Computed values

Compound; System; Theory; Ionization potential [eV]
layered perovskite TiLaKO₄; (100) face, 3.8 Å film; PBEsol; 5.36